First-principles data

Calculations on a (1 0 1)-oriented surface of MgNbPd6 (space group #123) (terminated by half a plane of MgPd over 2 Pd) with DFT-r2SCAN yield a work function φ of 4.3 eV.
Calculations on a (1 0 1)-oriented surface of Sb4As2Se3 (space group #12) (terminated by SbAs (out of Sb4As2Se3) over Sb3AsSe3 (out of Sb4As2Se3) and Sb4As2Se3) with r²SCAN+rVV10 yield a work function φ of 4.7 eV.
With DFT-r2SCAN, we obtain for a (1 0 0)-oriented surface of TaNi4Pd (space group #216) (terminated by Pd over 2 Ni) a work function φ of 4.8 eV.
With DFT-r2SCAN, we obtain for a (0001)-oriented surface of Fe3Al9Si (space group #194) (terminated by Si over 3 Al) a work function φ of 4.5 eV.
Calculations on a (1 1 0)-oriented surface of E-phase Mg3Cr2Al18 (terminated by Mg2CrAl4 over 5 Al) with DFT-r2SCAN yield a work function φ of 4.1 eV.
With DFT-r2SCAN, we obtain for a (01-12)-oriented surface of Mg2MnTi3S8 (space group #166) (terminated by Ti2S4 over Mg) a work function φ of 5.0 eV.
With DFT-r2SCAN, we obtain for a (1 1 0)-oriented surface of Zr5Ga (space group #65) (terminated by half a plane of Zr over Ga) a work function φ of 3.6 eV.
With DFT-r2SCAN, we obtain for a (01-12)-oriented surface of Ho2Zn17 (space group #166) (terminated by 3 Zn over 3 Zn and 3 Zn) a work function φ of 4.2 eV.